First-principles data

r2SCAN meta-GGA run on Ga2AlBP4 in P3m1, -1.5% biaxial strain in the (10-10) plane finished: frequency of the lowest Γ-point optical mode (negative values denote imaginary frequencies) = 70.52 cm-1
PET-OMat-S (machine-learned potential) run on TaTiW in #74 finished: bulk modulus B = 204 GPa
r2SCAN meta-GGA run on AgCTaTi in #160 finished: calculated band gap E_g = 0.0 eV
evGW0@r²SCAN run on 2H-S₂W finished: calculated minimum direct band gap = 2.388 eV; vs experiment: smallest direct gap 2.0 eV (300 K, A exciton transition energy, exciton binding not added)
DFT (PBEsol) run on CoFeSiTi in #216, +0.75% biaxial strain in the (001) plane (remark: without LO-TO splitting) finished: highest phonon wavenumber at q = 0 (without LO–TO splitting) = 343 cm-1
r2SCAN meta-GGA run on AsB₂P in #115, at 8 GPa finished: atomic volume = 12 Å^3/atom
DFT-LDA run on Li₂O in #136, +3% biaxial strain in the (001) plane, other dimensions held finished: strain energy = 7.564 meV atom⁻¹, half-trace of the in-plane stress tensor (compression negative) = 4.205 GPa
PET-OMat-S (machine-learned potential) run on Cr₂La₂O₃S₂ in #139 (remark: not the ground state) finished: atomic volume = 17 Å^3/atom
r2SCAN meta-GGA run on AuCa₂N in #166 finished: formation energy from the elements = -0.9 eV/atom
r2SCAN meta-GGA run on beta′-MoO3 in P21/c, +2.25% shear strain between [010] and [001] (remark: doubtful: the cell may not be fully relaxed) finished: low-frequency dielectric constant = 227; vs experiment: unstrained MoO3 (Pnma): static permittivity 17 (at 1 kHz)
optPBE-vdW run on CrMn₂Ni in #225, +1.2% biaxial strain in the (001) plane (remark: doubtful) finished: frequency of the lowest Γ-point optical mode (negative values denote imaginary frequencies) = 202.5 cm-1
r2SCAN meta-GGA run on Ag₄STe₃Ti in #8 finished: calculated band gap E_g = 1.2 eV
DFT (PBEsol) run on Ti2Co3NiAl6 in I4mm finished: atomic volume = 13 Å^3/atom
r2SCAN meta-GGA run on Co4AlIn2Ge in Pmmm, +3% biaxial strain in the (001) plane finished: electronic density of states near the Fermi level (within about 0.2 eV) = 0.465 states/eV per atom, spin polarization near the Fermi level = -10.10 %, maximum local spin moment = 0.999 μB, strain energy = 19.04 meV atom⁻¹, half-trace of the in-plane stress tensor (compression negative) = 7.020 GPa
SevenNet-0 (machine-learned potential) run on Ni₂Pt₇ in #162, +2.4% biaxial strain in the (11-20) plane finished: atomic volume = 15 Å^3/atom
PET-OMat-S (machine-learned potential) run on Mg₂NSnY in #123 finished: elastic stiffness constant C44 = 60.32 GPa, VRH Poisson's ratio = 0.209, v_L (polycrystal) = 5.776 km s⁻¹, transverse sound velocity v_t of the polycrystalline aggregate = 3.505 km s⁻¹, θ_D^el = 433.8 K
r2SCAN meta-GGA run on ZnLuGaSe2STe in P1 finished: calculated minimum direct band gap = 2.483 eV
r²SCAN+D4 run on ordered InSe₀.₇₅S₀.₂₅ in #160 finished: atomic volume = 29 Å^3/atom
PET-MAD-S 1.6+D3(BJ) (machine-learned potential) run on ordered ZnS₀.₅Se₀.₅ in #156 finished: atomic volume = 21 Å^3/atom
DFT (PBEsol) run on AlLuO₇Si₂ in #5 finished: bulk modulus B = 162 GPa
PET-OMat-S (machine-learned potential) run on NiCu3Al2 in P-3m1 finished: atomic volume = 13 Å^3/atom
DFT (PBEsol) run on Al2BP3 in I-4m2, +4.5% shear strain between [001] and [110] (remark: without LO-TO splitting) finished: highest phonon wavenumber at q = 0 (without LO–TO splitting) = 643 cm-1
DFT (PBEsol) run on SeSr₃Te₂ in #71 finished: atomic volume = 34 Å^3/atom
SevenNet-0 (machine-learned potential) run on Ta2WN3 in Amm2 (remark: without LO-TO splitting) finished: highest phonon wavenumber at q = 0 (without LO–TO splitting) = 489 cm-1